DFT results

| compound | space group | functional | remark | volume per atom [Å^3/atom] |
|---|---|---|---|---|
| YOI | P4/nmm | SevenNet-l3i5+D3(BJ) (machine-learned potential) | - | 23 |
| orthorhombic BiSbCl8 | Immm | PBE+D3(BJ) | doubtful: the cells may differ in a second way, such as a distortion that only some of them made, so their differences needn't come from the stated change | 29 |